TiAuAl [P63/mmc], +0.75% biaxial strain in the (10-10) plane by hybrid DFT (HSE06) => calculated band gap 0.0 eV
niobium hafnium platinum selenide NbHfPt2Se8 [C2/m], at the lattice parameters of NbHfPt2S8 by r2SCAN+rVV10 => DOS within ~0.4 eV of EF 0.273 states/eV per atom
Cd3ZnSe2Te2 [R3m] by PET-OMat-S (machine-learned potential) => VRH shear modulus G 15.44 GPa, Hill Young's modulus EH 41.09 GPa, second-order elastic constant C11 64.85 GPa, second-order elastic constant C12 29.80 GPa, second-order elastic constant C13 25.64 GPa, second-order elastic constant C33 72.01 GPa
yttrium indium fluoride YInF6 [R-3] by DFT (PBEsol) => second-order elastic constant C33 34.67 GPa, second-order elastic constant C44 37.80 GPa, isotropic Poisson ratio (VRH) -0.526, longitudinal sound speed in the polycrystalline material 2.623 km/s, vt (polycrystal) 2.151 km/s, θD from elastic constants 255.2 K
Cd2Hg2SeTe3 [Fmm2] by Stillinger-Weber (force field) (remark: without LO-TO splitting) => ω_max(Γ) 224 1/cm
Mg2HgZnSe3S [Cm] by PBE0-1/3 => calculated band gap 3.4 eV
hafnium cobalt germanide HfCoGe [Pnma], (001) in-plane biaxial strain of +2.4% by DFT (r2SCAN) => V/N 15 Å^3/atom
ordered Ta0.5Nb0.5C [P-6m2], at 10 gigapascals by WC => DOS within ~0.2 eV of EF 0.396 states/eV per atom, average Fermi velocity 4.497 10⁵ m/s
Cr2C (dichromium carbide) [Fddd], (001) in-plane biaxial strain of -1.5% by DFT (PBEsol) => V/N 9 Å^3/atom
Ni2CoAl3 [P3m1] by MACE-MPA-0 (machine-learned potential) => formation enthalpy -0.2 eV per atom
SmB5C [P4mm], (001) in-plane biaxial strain of +0.5% by DFT (PBEsol) => lattice strain Δd/d0 of the (001) planes -0.070 %
rubidium potassium sodium antimonide RbKNaSb [P-6m2] by SevenNet-l3i5 (machine-learned potential) => VRH shear modulus G 7.18 GPa, Hill Young's modulus EH 18.33 GPa, second-order elastic constant C11 25.87 GPa, second-order elastic constant C12 11.69 GPa, second-order elastic constant C13 7.34 GPa, second-order elastic constant C33 20.32 GPa
rubidium molybdenum tungsten chloride Rb2MoWCl12 [R-3m] by DFT (PBEsol) (remark: doubtful: the average over energy may be far from the value at the Fermi level itself, and can even change the other way) => DOS within ~0.4 eV of EF 0.539 states/eV per atom
palladium bismuth telluride Pd2BiTe [P-6m2], +2.4% uniaxial deformation along [1-100], cell otherwise fixed by MACE-MPA-0 (machine-learned potential) => strain energy 4.342 meV atom⁻¹, longitudinal stress in uniaxial tension (+) or compression (−) 2.508 GPa
Nb3TiSi2Sn2 [P-3m1], P-3m1 order with 20% unlike pairs by DFT (PBEsol) => DOS within ~0.4 eV of EF 0.528 states/eV per atom, VRH shear modulus G 56.57 GPa, Hill Young's modulus EH 148.5 GPa, max. Γ phonon freq. (computed cell) 431.0 1/cm, E − E(P3m1 ordering) 0.452 meV atom⁻¹, isotropic Poisson ratio (VRH) 0.312
Mn3Pt12Cu [P4/mmm] by r2SCAN+rVV10 => DOS within ~0.4 eV of EF 0.719 states/eV per atom, spin polarization around the Fermi energy 5.82 %, largest local magnetic moment (spin contribution) 4.100 Bohr magnetons